compound	space group	theory	result
MgHgS2	Cm	PET-MAD-S 1.6 (machine-learned potential)	Hill shear modulus 20.03 GPa; aggregate Young's modulus Y (VRH) 52.85 GPa; Poisson's ratio (Voigt–Reuss–Hill average) 0.319; polycrystalline longitudinal elastic wave velocity vl 3.739 km s⁻¹; transverse acoustic velocity vT in polycrystalline form 1.927 km s⁻¹; Debye characteristic temperature from elastic data 228.4 K
tetragonal Zr₂PdAu	P4/mmm, no. 123	EAM (force field)	Hill shear modulus 23.39 GPa; aggregate Young's modulus Y (VRH) 66.49 GPa; second-order elastic constant C11 166.4 GPa; second-order elastic constant C12 124.7 GPa; second-order elastic constant C13 137.1 GPa; second-order elastic constant C33 140.9 GPa
tetragonal AgAl₃As₂Se₂	P4̄m2, no. 115	SevenNet-l3i5 (machine-learned potential)	Hill shear modulus 15.09 GPa; aggregate Young's modulus Y (VRH) 41.53 GPa; second-order elastic constant C11 92.16 GPa; second-order elastic constant C12 30.19 GPa; second-order elastic constant C13 45.75 GPa; second-order elastic constant C33 74.89 GPa
tetragonal In₂GaNSb₂	P4̄m2, no. 115	PET-OMat-S (machine-learned potential)	Hill shear modulus 20.63 GPa; aggregate Young's modulus Y (VRH) 54.88 GPa; second-order elastic constant C11 80.76 GPa; second-order elastic constant C12 42.49 GPa; second-order elastic constant C13 42.67 GPa; second-order elastic constant C33 69.29 GPa
tetragonal Cu₂TlGaSe₄	I4̄, no. 82	r²SCAN	Hill shear modulus 24.59 GPa; aggregate Young's modulus Y (VRH) 65.08 GPa; max. Γ phonon freq. (computed cell) 228.0 cm⁻¹; formation energy referenced to the I4̄2d phases of CuGaSe₂ and CuTlSe₂ 8.961 meV per atom; Poisson's ratio (Voigt–Reuss–Hill average) 0.324; polycrystalline longitudinal elastic wave velocity vl 3.876 km s⁻¹
orthorhombic Ba₂CaF₆	Immm, no. 71	SevenNet-0 (machine-learned potential)	Hill shear modulus 11.82 GPa; aggregate Young's modulus Y (VRH) 33.08 GPa; Poisson's ratio (Voigt–Reuss–Hill average) 0.399; polycrystalline longitudinal elastic wave velocity vl 4.041 km s⁻¹; transverse acoustic velocity vT in polycrystalline form 1.658 km s⁻¹; Debye characteristic temperature from elastic data 211.7 K
PdAs2	C2/c	LDA	Hill shear modulus 45.81 GPa; aggregate Young's modulus Y (VRH) 118.8 GPa; Poisson's ratio (Voigt–Reuss–Hill average) 0.296; polycrystalline longitudinal elastic wave velocity vl 4.594 km s⁻¹; transverse acoustic velocity vT in polycrystalline form 2.471 km s⁻¹
trigonal Sn₃C₃Si₂	P3m1, no. 156	MACE-MPA-0 (machine-learned potential)	Hill shear modulus 29.00 GPa; aggregate Young's modulus Y (VRH) 79.67 GPa; second-order elastic constant C11 135.7 GPa; second-order elastic constant C12 71.25 GPa; second-order elastic constant C13 99.35 GPa; second-order elastic constant C33 153.3 GPa